Computed values

DFT (PBEsol) predicts that triclinic PbGe2Te2Se in P1 has a D_calc of 6.898 g/cm^3, an average distance from each atom to its closest neighbor of 2.749 angstrom, a lattice parameter a of 7.296 angstrom, a lattice constant b of 7.302 angstrom, a c lattice constant of 7.544 angstrom and an avg. NN distance at the Pb site (6 neighbors) of 3.125 angstrom.
r2SCAN meta-GGA predicts that trigonal Zr2Pb4C3Ge3 in P3m1 has a D_calc of 7.673 g/cm^3, an average distance from each atom to its closest neighbor of 2.514 angstrom, a lattice parameter a of 3.571 angstrom, a c lattice constant of 24.79 angstrom and an average first-shell bond length around the Zr site of 2.168 angstrom.
DFT (PBEsol) gives tetragonal Sr2HfSnO6 in I4/m a D_calc of 7.072 g/cm^3, an average distance from each atom to its closest neighbor of 2.164 angstrom, a lattice parameter a of 5.698 angstrom, a c lattice constant of 8.221 angstrom and an avg. NN distance at the Sn site (6 neighbors) of 2.059 angstrom.
DFT (PBE) gives tetragonal Mn6GeSi in P4/mmm (remark: not the ground state) a D_calc of 7.556 g/cm^3, an average distance from each atom to its closest neighbor of 2.525 angstrom, a lattice parameter a of 3.655 angstrom, a c lattice constant of 7.078 angstrom and an avg. NN distance at the Mn site (12 neighbors) of 2.558 angstrom.
DFT (PBE) predicts that LiCa2Mg in Fm-3m (-1% biaxial strain in the (001) plane) has a D_calc of 1.480 g/cm^3, an average distance from each atom to its closest neighbor of 3.438 angstrom, a minimum first-shell distance around Li of 3.438 angstrom, a longest Li–neighbour distance in the first coordination sphere of 3.438 angstrom and a (001) out-of-plane strain of 1.465 %.
DFT (PBEsol) gives cubic HfTe2 in Fd-3m a D_calc of 8.132 g/cm^3, an average distance from each atom to its closest neighbor of 2.865 angstrom, a lattice parameter a of 11.23 angstrom and an avg. NN distance at the Hf site (6 neighbors) of 2.865 angstrom.
DFT (PBEsol) predicts that Al2NP in P4/mmm has a D_calc of 3.305 g/cm^3, an average distance from each atom to its closest neighbor of 2.303 angstrom, a lattice parameter a of 3.285 angstrom, a c lattice constant of 4.605 angstrom and an avg. NN distance at the Al site (6 neighbors) of 2.316 angstrom.
DFT (PBE) gives In4SbAlAs5P in Cm a D_calc of 4.897 g/cm^3, an average distance from each atom to its closest neighbor of 2.596 angstrom, a lattice parameter a of 19.36 angstrom, a lattice constant b of 4.293 angstrom, a c lattice constant of 8.664 angstrom and a lattice parameter β (conventional cell) of 107.4 °.
DFT (PBE) predicts that monoclinic Ge6S5Se in C2/m has a D_calc of 4.575 g/cm^3, an average distance from each atom to its closest neighbor of 2.710 angstrom, a lattice parameter a of 12.22 angstrom, a lattice constant b of 5.469 angstrom, a c lattice constant of 7.728 angstrom and a lattice parameter β (conventional cell) of 108.4 °.
DFT (PBEsol) gives tetragonal HfCoNiSi2 in P42/mmc a D_calc of 8.933 g/cm^3, an average distance from each atom to its closest neighbor of 2.356 angstrom, a lattice parameter a of 3.691 angstrom and a c lattice constant of 9.612 angstrom.
DFT-LDA gives tetragonal BaCaSn2O6 in P4/mmm a D_calc of 6.511 g/cm^3, an average distance from each atom to its closest neighbor of 2.164 angstrom, a lattice parameter a of 4.026 angstrom, a c lattice constant of 8.039 angstrom and an avg. NN distance at the Sn site (6 neighbors) of 2.012 angstrom.
PBE+D3(BJ) predicts that hexagonal Mo3SnS8 in P-6m2 has a D_calc of 5.004 g/cm^3, an average distance from each atom to its closest neighbor of 2.447 angstrom, a lattice parameter a of 3.258 angstrom, a c lattice constant of 23.93 angstrom and an avg. NN distance at the Sn site (6 neighbors) of 2.512 angstrom.
DFT (PBE) gives tetragonal SnH in P42/mmc a D_calc of 5.833 g/cm^3, an average distance from each atom to its closest neighbor of 2.265 angstrom, a lattice parameter a of 3.331 angstrom, a c lattice constant of 6.142 angstrom and an avg. NN distance at the Sn site (4 neighbors) of 2.265 angstrom.
PBE+D3(BJ) predicts that AlGaP2 in P-3m1 has a D_calc of 3.103 g/cm^3, an average distance from each atom to its closest neighbor of 2.306 angstrom, a lattice parameter a of 3.852 angstrom, a c lattice constant of 13.21 angstrom and an avg. NN distance at the Ga site (3 neighbors) of 2.314 angstrom.
DFT (PBE) predicts that monoclinic Bi2ScFeO6 in Cm has a D_calc of 6.912 g/cm^3, an average distance from each atom to its closest neighbor of 2.000 angstrom, a lattice parameter a of 6.371 angstrom, a lattice constant b of 5.936 angstrom, a c lattice constant of 7.813 angstrom and a lattice parameter β (conventional cell) of 91.56 °.
rev-vdW-DF2 gives rhombohedral VGe2Sb in R3m a D_calc of 6.630 g/cm^3, an average distance from each atom to its closest neighbor of 2.595 angstrom, a lattice parameter a of 3.675 angstrom, a c lattice constant of 20.43 angstrom and an avg. NN distance at the Sb site (3 neighbors) of 2.714 angstrom.